First-principles data

With r2SCAN meta-GGA, we obtain for an O atom (bonded to 2 Ga and 2 Zn; 2.69 Å from the defect) at interstitial H (charge +1; as a hydroxyl; nearest metals Zn at 2.5 Å, In at 2.5 Å, Ga at 2.5 Å, Zn at 2.6 Å and In at 2.7 Å) in amorphous InGaZnO_x (In/Ga/Zn molar ratio 1/3/2) (remark: such values missed their lab check; a learned potential made the glass) a quadrupole coupling C_Q of ¹⁷O of -1.78 MHz and a field-gradient asymmetry η of 0.79.
Calculations on an O atom (bonded to 1 In, 1 Ga and 1 Zn; 2.96 Å from the defect) at an O vacancy (charge +2; the missing O was bonded to 3 In and 1 Zn; nearest metals In at 2.4 Å, In at 2.6 Å, Zn at 2.8 Å, In at 3.2 Å and Zn at 3.3 Å) in amorphous InGaZnO4 with a low mass density of 5.24 g cm⁻³ with LAK on r2SCAN geometries (remark: such values missed their lab check; a learned potential made the glass; includes a lasting rearrangement of the glass) yield a quadrupole coupling C_Q of ¹⁷O of 4.39 MHz.
With HSE06 on r2SCAN geometries, we obtain for an O atom (bonded to 2 In and 2 Ga; 2.48 Å from the defect) at an O vacancy (charge +2; the missing O was bonded to 1 In and 2 Ga; nearest metals Ga at 2.3 Å, Ga at 2.3 Å, Ga at 2.6 Å, Ga at 2.8 Å and In at 3.1 Å) in amorphous ternary oxide containing indium and gallium in a mole ratio of 1 to 1 (remark: such values missed their lab check; a learned potential made the glass) a quadrupole coupling C_Q of ¹⁷O of 4.42 MHz.
Calculations on an O atom (bonded to 4 In at 2.08 to 2.40 Å) in In2O3 in the amorphous phase (defect-free, melt-quenched sample 1) with LAK on r2SCAN geometries (remark: such values missed their lab check; a learned potential made the glass) yield a quadrupole coupling C_Q of ¹⁷O of 3.78 MHz.